Computed values

Crystal & Case & Functional & Remark & Result \\
\hline
BO on Si-terminated RhSi(011) in the MnP structure, indexed with b < a < c & - & rev-vdW-DF2 & - & q_ads (Bader) -0.55 e; adsorption-induced work function shift Δφ for a surface area of 1.58 nm² per adsorbate 0.12 eV; wavenumber of the stiffest harmonic adsorbate mode 1276 cm-1 \\
N(CH3)2 adsorbate on the N/Ti-terminated TiN(100) facet & - & rev-vdW-DF2 & - & q_ads (Bader) -0.51 e; adsorption-induced work function shift Δφ for a surface area of 1.07 nm² per adsorbate 0.06 eV; wavenumber of the stiffest harmonic adsorbate mode 2918 cm-1 \\
CH2CH adsorbate on the Al/Ir-terminated IrAl(110) facet & - & rev-vdW-DF2 & - & q_ads (Bader) -0.52 e; adsorption-induced work function shift Δφ for a surface area of 1.02 nm² per adsorbate -0.38 eV; wavenumber of the stiffest harmonic adsorbate mode 3044 cm-1 \\
SiMe3F adsorbed on bare RuAl(110) & molecular adsorption, coverage 1.00 nm⁻² & r2SCAN+rVV10 & at best metastable, as a reacted form is lower in r2SCAN+rVV10 & adsorbate net charge from Bader analysis -0.04 e; Δφ upon adsorption -0.97 eV \\
MoOCl3* on B-precovered Mo(110), 23.2 B nm⁻² & surface cell area 1.12 nm² & rev-vdW-DF2 & - & q_ads (Bader) -1.59 e; work function shift upon adsorption -0.38 eV; wavenumber of the stiffest harmonic adsorbate mode 642 cm-1 \\
SiMe3(NHSiMe3) adsorbed on bare C54-TiSi2(001) & molecular adsorption, coverage 0.64 nm⁻² & r2SCAN+rVV10 & the thin slab distorts; the surface is metastable, as it has a lower form; a bond of the surface opens & adsorbate net charge from Bader analysis -0.06 e; Δφ upon adsorption -0.53 eV \\
H adatom on clean InP(110) & coverage of 0.68 × 10¹⁴ cm⁻² & r2SCAN+rVV10 & - & adsorbate net charge from Bader analysis -0.49 e; adsorption-induced vacuum level shift -0.12 eV; absolute Hirshfeld spin moment of the adsorbate 0.00 μ_B \\
HF on fluorinated wurtzite ZnO(10-10), surface F density 11.9 × 10¹⁴ cm⁻² & molecular adsorption, coverage 0.75 nm⁻² & r2SCAN+rVV10 & the surface is metastable, as it has a lower form; at best metastable, as a reacted form is lower in r2SCAN+rVV10 & adsorbate net charge from Bader analysis -0.03 e; adsorption-induced vacuum level shift -0.11 eV \\
PhSH adsorbed on β-Si3N4(0001) with 6.0 NH2 and 6.0 NH per nm² & molecular adsorption, coverage 0.67 nm⁻² & r2SCAN+rVV10 & - & adsorbate net charge from Bader analysis -0.02 e; adsorption-induced vacuum level shift 0.29 eV \\
SiMe2(NMe2)2 adsorbed on bare Cu2O(111) & molecular adsorption, coverage 0.81 nm⁻² & r2SCAN+rVV10 & the surface is metastable, as it has a lower form & adsorbate net charge from Bader analysis 0.12 e; adsorption-induced vacuum level shift -1.38 eV \\
Br* on Si-terminated tetragonal MoSi2(112) with additional Si preadsorbed at a coverage of 7.3 nm⁻² & surface cell area 1.24 nm² & rev-vdW-DF2 & the surface itself rearranges; the layer rearranges into a lower form than its reference; the search may have missed a lower arrangement of the layer & q_ads (Bader) -0.64 e; work function shift upon adsorption 0.10 eV; wavenumber of the stiffest harmonic adsorbate mode 182 cm-1 \\
Zr(NMe2)4 adsorbed on Ru(0001), with a full layer of H in fcc hollows & molecular adsorption, coverage 0.99 nm⁻² & r2SCAN+rVV10 & partly dissociated, with a bond stretched by over 18%; a bond of the surface opens & adsorbate net charge from Bader analysis 0.40 e; Δφ upon adsorption -1.35 eV \\